| crystal | case | functional | remark | result |
|---|---|---|---|---|
| Y,Gd-codoped polar orthorhombic (Pca2_1) Hf₀.₅Zr₀.₅O₂ with Y on 3.12% and Gd on 3.12% of the cation sites and compensating vacancies on 1.56% of the O sites | σ = 0, Hf₁₅Zr₁₅YGdO₆₃ SQS (one configuration), homogeneous P reversal through P4_2/nmc | DFT (r2SCAN) | not checked against measurements | polarization switching barrier 49.9 meV per formula unit; end-point energy difference of the switching path (final minus initial) at fixed dopant arrangement 19.1 meV per formula unit; spontaneous polarization Ps (half the switched charge along c) 47.0 μC cm⁻² |
| wurtzite Al₀.₇₅Sc₀.₂₅N alloyed with Ga at 16.7% of the cation sites | (0001) thin film, in-plane biaxial strain -1%, one Al₂₈Sc₁₂Ga₈N₄₈ quasirandom supercell, homogeneous ferroelectric switching along the path through the planar h-BN-like configuration | DFT-PBEsol | not checked against measurements | polarization switching barrier 364.2 meV per formula unit; end-point energy difference of the switching path (final minus initial) at fixed dopant arrangement 4.0 meV per formula unit |
| wurtzite GaN with Mg on 4.17% of the cation sites and O on 4.17% of the anion sites | stress-free, one quasi-random Ga46Mg2N46O2 cell, lowest unconstrained path found for polarization reversal in 48 formula units | DFT (r2SCAN) | not checked against measurements | polarization switching barrier 107.8 meV per formula unit |
| polar orthorhombic (Pca21) Hf0.5Zr0.5O2 with Ca on 3.12% of the cation sites and compensating vacancies on 1.56% of the O sites | (111) film at +1% biaxial strain, one quasi-random Zr16Hf15CaO63 cell, uniform polarization reversal through the tetragonal structure | DFT (LDA) | not checked against measurements | polarization switching barrier 35.0 meV per formula unit; end-point energy difference of the switching path (final minus initial) at fixed dopant arrangement 12.5 meV per formula unit; spontaneous polarization Ps (half the switched charge along c) 49.3 μC cm⁻² |
| wurtzite AlN:Ge with 18.8% cation-site substitution and 6.25% of cation sites vacant for charge compensation | σ = 0, Al₃₆Ge₉N₄₈ SQS (one configuration), lowest path found for P reversal of 48 f.u., no constraint on the path | HSE06 on r2SCAN+rVV10 geometries | not checked against measurements | polarization switching barrier 67.1 meV per formula unit |
| polar o-HfO₂ with 3.12% of the cations replaced by Ca and 1.56% of the O sites left vacant as compensation | (111) film biaxially strained by -3%, one Hf₃₁CaO₆₃ SQS, P reversal in 32 f.u., lowest path found, path unconstrained | DFT (LDA) | not checked against measurements; the path passes a structure below both polar states | polarization switching barrier 23.2 meV per formula unit |
| polar Pca2₁ orthorhombic Hf₀.₅Zr₀.₅O₂ | film orientation (001), biaxial strain +2%, one Hf₁₆Zr₁₆O₆₄ SQS, switching path: uniform, via tetragonal | DFT-PBEsol | not checked against measurements; the tetragonal structure is no minimum here, so the path may pass by others | polarization switching barrier 60.6 meV per formula unit; spontaneous polarization Ps (half the switched charge along c) 46.9 μC cm⁻² |
| polar orthorhombic (Pca21) Hf0.5Zr0.5O2 with Ga on 6.25% of the cation sites and compensating vacancies on 1.56% of the O sites | (001) film at -3% biaxial strain, one quasi-random Hf15Zr15Ga2O63 cell, uniform polarization reversal with oxygen crossing the cation planes, through Pbcm | HSE06 on r2SCAN+rVV10 geometries | not checked against measurements | polarization switching barrier 121.8 meV per formula unit |
| wurtzite Al0.67Sc0.33N with B on 16.7% of the cation sites | (0001) film at +1% biaxial strain, one quasi-random Al24Sc16B8N48 cell, lowest unconstrained path found for polarization reversal in 48 formula units | DFT (r2SCAN) | not checked against measurements | polarization switching barrier 75.7 meV per formula unit |
| wurtzite GaN with Yb on 16.7% of the cation sites | stress-free, one quasi-random Ga40Yb8N48 cell, uniform polarization reversal through the layered hexagonal structure | DFT (r2SCAN) | not checked against measurements | polarization switching barrier 360.8 meV per formula unit; end-point energy difference of the switching path (final minus initial) at fixed dopant arrangement 1.8 meV per formula unit; spontaneous polarization Ps (half the switched charge along c) 121.8 μC cm⁻² |
| wurtzite AlN with Mg on 16.7% of the cation sites and Ta on 8.33% of the cation sites | (0001) film at 0% biaxial strain, one quasi-random Al36Mg8Ta4N48 cell, uniform polarization reversal through the layered hexagonal structure | DFT (LDA) | not checked against measurements | polarization switching barrier 281.9 meV per formula unit; end-point energy difference of the switching path (final minus initial) at fixed dopant arrangement 6.4 meV per formula unit; spontaneous polarization Ps (half the switched charge along c) 127.8 μC cm⁻² |
| ZrO₂:(Ca,Ta) in the polar Pca2₁ phase, on 3.12% and 6.25% of cation sites respectively | σ = 0, Zr₂₉Ta₂CaO₆₄ SQS (one configuration), lowest path found for P reversal of 32 f.u., no constraint on the path | DFT (LDA) | not checked against measurements | polarization switching barrier 29.9 meV per formula unit |